With r²SCAN, we obtain for a complex of a scandium-for-silicon substitution and interstitial hydrogen in 4H-CSi (4H polytype, charge 0, on the Si site with 4 C at 1.88 to 1.89 Å, atom: C with 3 Si at 1.83 to 1.84 Å and 1 Sc at 2.11 Å, 2.1 Å from the defect) a net Bader charge on C in the ground state of -2.62 e and a change in C Bader charge relative to the perfect crystal of 0.11 e.

Calculations on a C atom (bonded to 3 H and C; one of 10 alike) of intact adsorbed bis(N,N'-diisopropylacetamidinato)magnesium on α-cristobalite SiO2(101) with 4.9 single silanols per nm² (coverage 0.61 per nm²) with r²SCAN on r²SCAN+rVV10 geometries (remark: at best metastable, as a reacted form is lower) yield a net Bader charge of the carbon atom in the ground state of 0.02 e, a Bader charge on C in the core-hole state, including the charge of the hole of -1.10 e, an adsorbate Bader electron gain in the core-hole state (overstates charge transfer) of 0.06 and a spread of the C 1s initial-state shifts across like atoms (highest minus lowest) of 0.77 eV.